Au2SnSrZn (space group No. 119) by r2SCAN -> cell length a 4.471 Å, unit-cell edge length c 11.63 Å